rev-vdW-DF2 run on Cr/RuAl(110) (single adatom, bare surface) finished: nearest Ru neighbor distance in the transition-state geometry of the most favorable hop = 2.34 Å, saddle-point height over the outermost atom of the clean surface, lowest-energy hopping path = 2.00 Å, net Bader charge at the saddle point of the lowest-energy hopping path = 0.33 e, adatom spin moment magnitude (Hirshfeld) at the lowest-barrier hopping saddle point = 4.03 μ_B